DFT results

According to r2SCAN, C in Si(001) at +1.2% strain under Bi at Δμ = −0.35 eV has a surface energy of 0.827 J/m², a mean surface stress of -0.753 N/m, a distance to a phase boundary of 0.48 eV and a segregation energy of -0.0483 eV.
At the LDA level, Ge in Si(001) at −3% strain under Sb at Δμ = −0.25 eV shows a surface energy of 0.749 J/m², a clearing potential of -0.830 eV, a distance to a phase boundary of 0.58 eV and a segregation energy of -0.0532 eV.